* RbAgF3 (Pm-3m): r²SCAN lowest optical phonon at the zone centre (negative if imaginary) 78.24 cm⁻¹
* Sn2TiN2O (#139): SevenNet-l3i5 (machine-learned potential) lowest optical phonon at the zone centre (negative if imaginary) -79.67 cm⁻¹
* Pt2P (#225): PET-OMat-S (machine-learned potential) lowest optical phonon at the zone centre (negative if imaginary) 117.9 cm⁻¹
* dolomite-type SrB2SnO6 (R-3), +3% biaxial strain in the (0001) plane: GGA-PBE lowest optical phonon at the zone centre (negative if imaginary) 111.5 cm⁻¹, mean electronic relative permittivity 3.271, long-wavelength refractive index (mean over directions) 1.809, birefringence (extraordinary less ordinary index) -0.194